{"formula": "wolframite-type indium vanadate", "case": "(001)-oriented surface, O-terminated, with O beneath", "xc": "DFT-r2SCAN", "calculated band gap energy at the crystal face [eV]": 1.98}